Computed values

Y4Pb7Ge (No. 8) by r2SCAN -> mean distance from Ge to its 2 nearest neighbours 3.097 Å, mean distance from Pb to its 2 nearest neighbours 3.128 Å
ordered Sr2SnSi1.5Ge0.5 (No. 8) by r2SCAN -> mean distance from Ge to its 2 nearest neighbours 2.452 Å, mean distance from Si to its 2 nearest neighbours 2.400 Å